## tetragonal Ti2CN (space group P4/mmm, no. 123)
PET-OMat-S (machine-learned potential) results
volume: 9.9 Å³ per atom

## hexagonal ordered Mo0.5W0.5N (space group P-6m2, no. 187)
PET-OMat-S (machine-learned potential) results
formation energy: -0.31 eV per atom

## hexagonal ordered Hf0.25Ti0.75N (space group P-6m2, no. 187)
PET-MAD-S 1.6 (machine-learned potential) results
formation energy: -1.89 eV per atom

## trigonal YAlN2 (space group P3m1, no. 156)
PBEsol results
long-wavelength refractive index (mean over directions): 2.501
birefringence (extraordinary less ordinary index): -0.136

## rock salt HfN (space group Fm-3m, no. 225)
PBEsol results
electron-phonon coupling constant λ: 0.724
electrons' mean free path at 300 K: 6.035 nm

## rock salt NaCl, uniaxial strain ∥ [110]: -0.8%
PBEsol results
density: 2.224 g/cm³
mean distance to the nearest neighbour: 2.791 Å
shortest distance from Cl to its first shell of neighbours: 2.791 Å
longest distance from Cl to its first shell of neighbours: 2.799 Å
mean transverse strain: 0.232 %
expt.: unstrained NaCl (rocksalt, Fm-3m): density 2.163 g/cm³ (single crystal)

## B1 LaP, external pressure of 8 GPa
PBEsol results
lattice constant a: 5.808 Å
density: 5.760 g/cm³
mean distance to the nearest neighbour: 2.904 Å
shortest distance from La to its first shell of neighbours: 2.904 Å
longest distance from La to its first shell of neighbours: 2.904 Å
change in volume: -8.312 %
expt.: LaP (Fm-3m) at ambient pressure: density 5.22 g/cm³; LaP (rock-salt, Fm-3m) at ambient pressure: a = 6.01 Å

## infinite-layer CaCuO2
PBE+D3(BJ) results
density of states within about 0.2 eV of the Fermi level: 0.180 states/eV per atom
mean Fermi velocity: 6.570 10⁵ m/s

## rock salt CaS (space group Fm-3m, no. 225), external pressure of 2 GPa
PBE results
hole mass (harmonic mean over directions): 0.494 m_e
shear modulus (Hill average): 42.37 GPa
Young's modulus (Hill average): 104.5 GPa
elastic constant C11: 143.7 GPa
elastic constant C12: 26.02 GPa

## hexagonal diamond Si (space group P63/mmc, no. 194)
PBEsol results
longitudinal speed of sound in a polycrystal: 8.641 km/s
transverse speed of sound in a polycrystal: 5.076 km/s
elastic Debye temperature: 616.9 K
expt.: Si (Fd-3m): longitudinal speed of sound 9050 m/s (average value), transverse speed of sound 5.39 km/s (single crystal), Debye temperature 625 K (approximate value)

## tetragonal NiSi3P4 (space group I-42m, no. 121)
GW (G0W0 from PBE) results
theoretical band gap: 0.50 eV

## trigonal MgB2C2 (space group P-3m1, no. 164)
r2SCAN results
volume: 7.4 Å³ per atom

## trigonal AlBP2 (space group P3m1, no. 156), +1% (11-20) biaxial strain
PBEsol on HSE06 bands + SOC results
electron mobility at 300 K (mean over directions): 686.9 cm²/(V s)
electron mobility at 300 K (in the strained plane, on average): 780.4 cm²/(V s)
electron mobility at 300 K (normal to the strained plane): 499.9 cm²/(V s)
hole mobility at 300 K (mean over directions): 362.1 cm²/(V s)
hole mobility at 300 K (in the strained plane, on average): 187.5 cm²/(V s)
hole mobility at 300 K (normal to the strained plane): 711.3 cm²/(V s)

## trigonal Hf2TiC2N (space group P-3m1, no. 164)
SevenNet-l3i5 (machine-learned potential) results
elastic constant C44: 157.6 GPa
Poisson's ratio (Hill average): 0.239
longitudinal speed of sound in a polycrystal: 6.420 km/s
transverse speed of sound in a polycrystal: 3.758 km/s
elastic Debye temperature: 547.6 K

## gamma-TiAl (space group P4/mmm, no. 123)
PBEsol results
volume: 15.8 Å³ per atom

## Zr2TaNbN4 (space group P-6m2)
PBEsol results
theoretical band gap: 0.00 eV